DFT results

A zinc-on-boron substitution in c-boron nitride (charge +1, spin 1, about C3v symmetry, nucleus: B with 4 N at 1.54 to 1.57 Å, 1.54 Å from the atom with the most spin, mean of 6 alike) was studied in HSE06 hybrid DFT (remark: in a test radical the isotropic part was over 25% off the all-electron value), where its principal ¹¹B hyperfine value (smallest in size) equals -5.26 MHz, its principal ¹¹B hyperfine value (middle in size) equals -7.32 MHz, its principal ¹¹B hyperfine value (largest in size) equals -8.41 MHz and its core-polarization part of the isotropic ¹¹B hyperfine coupling equals 0.12 MHz.